Calculations on Ga$_3$Al$_3$P$_5$As [P3m1] with DFT-PBEsol yield a formation energy of -0.45 eV per atom.